Computed values

Formula  Space group  System  Theory  Remark  Energy of substitution [eV]
SrMg5Y4  P4/mmm  Lu substituting for Y (next to 8 Mg and 6 Y), 1 in 16  r2SCAN+SOC  doubtful: it includes the strain energy of another functional's geometry  0.19
Fe$_3$MoZr$_2$  R-3m, no. 166  Hf-on-Zr substitution (Hf$_{Zr}$), 1 out of 12  HSE06  doubtful: it includes the strain energy of another functional's geometry  0.00
Al$_6$Ga$_2$Sr  P4/mmm, no. 123  Ni-on-Al substitution (Ni$_{Al}$) (site 2 of 3), 1 out of 24  r2SCAN  doubtful  -0.64
D022 titanium trialuminide  I4/mmm, no. 139  Pd-on-Al substitution (Pd$_{Al}$) (site 2 of 2), 1 out of 27  HSE06  -  -0.26